hexagonal MoS2 (0001) on top of cubic CaS (100) by r2SCAN+rVV10 => work of interfacial separation 0.352 J/m^2, shortest nearest-neighbour distance across the interface 3.45 angstrom, potential step due to the interface dipole 0.194 eV
cubic LaS (100) on top of X1-La2SiO5 (010) by r2SCAN+rVV10 (remark: this method failed a lab check: work of separation) => work of interfacial separation 0.762 J/m^2
Fm-3m NdN(100) on Fm-3m Ar(100) by r2SCAN+rVV10 => work of interfacial separation 0.188 J/m^2, shortest nearest-neighbour distance across the interface 3.39 angstrom, potential step due to the interface dipole 0.655 eV
fcc Pd (100) on top of γ-Bi2MoO6 (100) by r2SCAN+rVV10 (remark: this method failed a lab check: work of separation) => work of interfacial separation 1.31 J/m^2
fcc Ag (111) on top of xenotime TbPO4 (110) by r2SCAN+rVV10 (remark: this method failed a lab check: work of separation) => work of interfacial separation 0.611 J/m^2
tetragonal HfO2 (001) on top of orthorhombic Ba2ZnBi2 (010) by r2SCAN+rVV10 => work of interfacial separation 0.855 J/m^2, shortest nearest-neighbour distance across the interface 2.74 angstrom, potential step due to the interface dipole 1.46 eV
rock-salt NdSb (100) on top of cubic KCl (100), fit 2 by r2SCAN+rVV10 (remark: this method failed a lab check: work of separation) => work of interfacial separation 0.262 J/m^2
monoclinic HfSe3 (001) on top of rhombohedral Bi2Te2Se (0001) by r2SCAN+rVV10 => work of interfacial separation 0.293 J/m^2, shortest nearest-neighbour distance across the interface 3.80 angstrom, potential step due to the interface dipole -0.0706 eV
hexagonal TaSi2 (10-11) on top of fcc Cu (100) by r2SCAN+rVV10 => work of interfacial separation 3.22 J/m^2, shortest nearest-neighbour distance across the interface 2.26 angstrom, CPD -0.00707 eV
fcc Al (100) on top of cubic In2O3 (110) by r2SCAN+rVV10 (remark: this method failed a lab check: work of separation) => work of interfacial separation 2.17 J/m^2
bcc Na (100) on top of cubic GaP (110) by r2SCAN+rVV10 (remark: this method failed a lab check: work of separation) => work of interfacial separation 0.896 J/m^2
orthorhombic PdSe2 (001) on top of cubic CaS (100) by r2SCAN+rVV10 => work of interfacial separation 0.471 J/m^2, shortest nearest-neighbour distance across the interface 3.13 angstrom, potential step due to the interface dipole 0.134 eV
corundum-type Mg4Nb2O9 (0001) on top of cubic BeSe (110) by r2SCAN+rVV10 => work of interfacial separation 0.379 J/m^2, shortest nearest-neighbour distance across the interface 2.72 angstrom, potential step due to the interface dipole -0.0966 eV
rock-salt LaBi (100) on top of fcc Cu (111), fit 3 by r2SCAN+rVV10 => work of interfacial separation 1.69 J/m^2, shortest nearest-neighbour distance across the interface 2.68 angstrom, CPD -1.20 eV
P4/nmm SrHCl(001) on P42/m PdS(001) by r2SCAN+rVV10 => work of interfacial separation 0.392 J/m^2, shortest nearest-neighbour distance across the interface 2.54 angstrom, potential step due to the interface dipole -0.627 eV
Ta-terminated Ta2AlC (0001) covered by Bi (0001) by r2SCAN+rVV10 => work of separation (WoS) 1.76 J/m^2, work of adhesion Wad (at most 2γ_metal) 0.622 J/m^2, equilibrium contact angle 0 degrees, film–substrate separation 2.47 angstrom